alpha-iron, (111) facet, 4.8 Å film
functional: DFT (PBEsol)
workfunction: 4.1 eV
experiment: work function = 4.81 eV (bcc, single crystal, (111) face, photoemission)

MgIn2Sb (Cm), (010) surface, 4.1 Å film
functional: DFT (PBEsol)
workfunction: 4.3 eV

intermetallic Li2PdAl (No. 216), (110) facet, 4.3 Å film
functional: DFT (PBE)
workfunction: 3.5 eV

intermetallic NiCu5 (No. 12), (100) facet, 18.4 Å film
functional: DFT (r2SCAN)
workfunction: 4.9 eV

D024 TiNi3, (0001) facet, 10.4 Å film
functional: DFT (PBE)
workfunction: 5.0 eV

niobium arsenide (No. 109), (110) facet, 6.1 Å film
functional: optB88-vdW
workfunction: 3.9 eV

cobalt hafnium silicide (Co2HfSi2) (No. 139), (100) facet, 7.4 Å film
functional: DFT (PBE)
workfunction: 4.6 eV

ordered Hf0.5Ti0.5GeSi (No. 22), (110) facet, 4.4 Å film
functional: DFT (PBEsol)
workfunction: 4.6 eV